optB86b-vdW on r2SCAN geometries gives Ag on Mo's site in Mo3Al (Pm-3n) (remark: not checked against measurements) a solution energy of Ag relative to bulk Ag and bulk Mo of 2.37 eV.
PBEsol on r2SCAN geometries predicts that In on Ni's site in Ni2Al3 (P-3m1) (rich limits set by the pure elements or spontaneous vacancies, ignoring other compounds) (remark: not checked against measurements) has a dissolution energy of In from bulk In (Ni-rich) of 2.84 eV and a dissolution energy of In from bulk In (Al-rich) of 1.29 eV.
RPBE on r2SCAN geometries gives gallium incorporated on the scandium sublattice in AlSc (Pm-3m) (remark: not checked against measurements) a solution energy of Ga relative to bulk Ga and bulk Sc of 0.98 eV.
optB86b-vdW on r2SCAN geometries predicts that Zn on N's site in Nb4N3 (I4/mmm) (the lowest of the inequivalent sites, rich limits set by the pure elements or spontaneous vacancies, ignoring other compounds) (remark: not checked against measurements) has a dissolution energy of Zn from bulk Zn (Nb-rich) of 3.73 eV and a dissolution energy of Zn from bulk Zn (N-rich) of 6.41 eV.
optB86b-vdW on r2SCAN geometries gives platinum incorporated on the iridium sublattice in AlIr (Pm-3m) (remark: not checked against measurements) a solution energy of Pt relative to bulk Pt and bulk Ir of 0.43 eV.
RPBE on r2SCAN geometries predicts that iridium incorporated on the nitrogen sublattice in Ta4N3 (I4/mmm) (vacancy-ordered rock-salt structure, the lowest of the inequivalent sites) (remark: not checked against measurements) has an E_sol(Ir) vs. bulk Ir and N2 of 6.28 eV.
PBEsol on r2SCAN geometries gives zinc incorporated on the palladium sublattice in dipalladium silicide (P-62m) (the lowest of the inequivalent sites, rich limits set by the pure elements or spontaneous vacancies, ignoring other compounds) (remark: not checked against measurements) a dissolution energy of Zn from bulk Zn (Pd-rich) of 0.80 eV and a dissolution energy of Zn from bulk Zn (Si-rich) of -0.35 eV.
r2SCAN meta-GGA predicts that calcium incorporated on the silicon sublattice in trinickel silicide (Pm-3m) (remark: not checked against measurements) has a solution energy of Ca relative to bulk Ca and bulk Si of 3.37 eV.
optB86b-vdW on r2SCAN geometries gives an interstitial zinc atom in Ta5N6 (P63/mcm) (remark: not checked against measurements) a heat of solution of Zn from bulk zinc of 2.37 eV.
PBEsol on r2SCAN geometries gives an interstitial lithium atom in iridium(IV) oxide (P42/mnm) (remark: not checked against measurements) a heat of solution of Li from bulk lithium of -1.17 eV.
PBEsol on r2SCAN geometries predicts that Cr on Si's site in ZrSi2 (Cmcm) (the lowest of the inequivalent sites) (remark: not checked against measurements) has a solution energy of Cr relative to bulk Cr and bulk Si of 1.88 eV.
r2SCAN meta-GGA gives the V_Ti–Cl complex in titanium disilicide (Cmcm) (Cl next to 8 Si, including the vacancy's formation, Cl taken from Cl2 gas, removed Ti referred to the pure element) (remark: not checked against measurements) a solution energy without ZPE correction of 5.99 eV and an E_sol (with ZPE) of 6.01 eV.
optB86b-vdW on r2SCAN geometries gives niobium incorporated on the tantalum sublattice in tantalum disilicide (P6222) (rich limits set by the pure elements or spontaneous vacancies, ignoring other compounds) (remark: not checked against measurements) a dissolution energy of Nb from bulk Nb (Ta-rich) of -0.25 eV and a dissolution energy of Nb from bulk Nb (Si-rich) of -1.61 eV.
DD-PBE0 on r2SCAN geometries predicts that an excess Co atom in non-crystalline Al2SiO5 (charge +1, Fermi level at mid-gap, mean over cells' lowest sites) (remark: not checked against measurements; a learned potential made the glass) has a solution energy relative to a free Co atom of -2.71 eV.
r2SCAN meta-GGA predicts that an interstitial gallium atom in tantalum(III) nitride (P-6m2) (remark: not checked against measurements; it pushes an atom of N off its site) has a heat of solution of Ga from bulk gallium of 10.61 eV.
RPBE on r2SCAN geometries gives an interstitial gallium atom in AlTiN2 (I41/amd) (an ordered alloy) (remark: not checked against measurements; a lower, disordered structure isn't counted) a heat of solution of Ga from bulk gallium of 10.37 eV.
RPBE on r2SCAN geometries gives hafnium incorporated on the silicon sublattice in titanium monosilicide (Pnma) (remark: not checked against measurements) a solution energy of Hf relative to bulk Hf and bulk Si of 3.65 eV.
RPBE on r2SCAN geometries predicts that an interstitial tin atom in TaTiN2 (I41/amd) (an ordered alloy) (remark: not checked against measurements; it pushes an atom of N off its site) has a heat of solution of Sn from bulk tin of 12.38 eV.
PBEsol on r2SCAN geometries predicts that iridium incorporated on the gold sublattice in gold dialuminide (Fm-3m) (remark: not checked against measurements) has a solution energy of Ir relative to bulk Ir and bulk Au of -0.89 eV.
optB86b-vdW on r2SCAN geometries gives molybdenum incorporated on the aluminum sublattice in niobium trialuminide (I4/mmm) (the lowest of the inequivalent sites, rich limits set by the pure elements or spontaneous vacancies, ignoring other compounds) (remark: not checked against measurements) a dissolution energy of Mo from bulk Mo (Nb-rich) of 1.47 eV and a dissolution energy of Mo from bulk Mo (Al-rich) of 2.03 eV.
optB86b-vdW on r2SCAN geometries gives platinum incorporated on the carbon sublattice in ditantalum carbide (P-3m1) (remark: not checked against measurements) a heat of solution of platinum (references: bulk Pt, diamond-phase carbon) of 6.32 eV.
r2SCAN+rVV10 on rescaled r2SCAN geometries gives the V_O–F complex in ruthenia (P42/mnm) (F next to 3 Ru and 1 O, including the vacancy's formation, F taken from F2 gas, removed O referred to the pure element) (remark: not checked against measurements; run without spin, though r2SCAN would give the crystal moments) a solution energy without ZPE correction of -0.70 eV and an impurity solution energy after r2SCAN zero-point correction of -0.66 eV.
PBEsol on r2SCAN geometries gives an additional Ag atom in organosilicate glass (SiCOH) containing one CH3 group for every three Si (charge 0, mean over cells' lowest sites) (remark: not checked against measurements; the glass is a bond-switching model) a heat of solution relative to bulk Ag of 2.91 eV and a solution energy relative to a free Ag atom of -0.18 eV.
r2SCAN+rVV10 gives one N2 molecule in amorphous InGaZnO4 (at one cell's lowest site, centred 1.25 Å from the nearest atom of the undisturbed glass, closest contact N to In 2.45 Å) (remark: not checked against measurements; a learned potential made the glass; bonds of the glass change) a solution energy (relative to the free gas, negative if bound) of 1.10 eV and a zero-point vibrational energy (ZPVE) correction to the solution energy of 0.07 eV.
r2SCAN meta-GGA gives an additional silver atom in an amorphous Si-rich SiN:H matrix with 13 atomic percent hydrogen (charge 0, mean over cells' lowest sites) (remark: not checked against measurements; the glass is a bond-switching model; the guest binds to a flaw of the glass in some cells) a heat of solution relative to bulk Ag of 1.93 eV and a solution energy relative to a free Ag atom of -0.94 eV.
RPBE on r2SCAN geometries predicts that Be on Ti's site in TiB2 (P6/mmm) (remark: not checked against measurements; may not be converged with the cell's size) has a solution energy of Be relative to bulk Be and bulk Ti of 4.10 eV.
DD-PBE0 on r2SCAN geometries predicts that an excess Au atom in non-crystalline HfO2 (charge 0, mean over cells' lowest sites) (remark: not checked against measurements; a learned potential made the glass) has a solution energy relative to a free Au atom of 0.19 eV.
r2SCAN meta-GGA gives titanium incorporated on the hafnium sublattice in hafnium(IV) carbide (Fm-3m) (remark: not checked against measurements) a solution energy of Ti relative to bulk Ti and bulk Hf of 0.59 eV.
r2SCAN+rVV10 on r2SCAN geometries predicts that a single Rh interstitial in amorphous sp² BN (charge +1, Fermi level at mid-gap, mean over cells' lowest sites) (remark: not checked against measurements; the glass is a bond-switching model; the guest binds to a flaw of the glass in some cells; the glass settled further in some cells) has a heat of solution relative to bulk Rh of 1.71 eV and a solution energy relative to a free Rh atom of -4.08 eV.
optB86b-vdW on r2SCAN geometries gives La on Si's site in NiSi (Pnma) (rich limits set by the pure elements or spontaneous vacancies, ignoring other compounds) (remark: not checked against measurements; may not be converged with the cell's size) a dissolution energy of La from bulk La (Ni-rich) of 1.33 eV and a dissolution energy of La from bulk La (Si-rich) of 2.31 eV.
HSE06 on r2SCAN geometries predicts that an excess Ge atom in non-crystalline ZrO2 (charge +4, Fermi level at mid-gap, mean over cells' lowest sites) (remark: not checked against measurements; a learned potential made the glass) has a solution energy relative to a free Ge atom of -4.88 eV.
PBEsol on r2SCAN geometries predicts that an excess Sn atom in non-crystalline W50Si20N30 (relaxed from the largest voids, mean over sites) (remark: not checked against measurements; a learned potential made the glass) has a heat of solution relative to bulk Sn of 1.36 eV.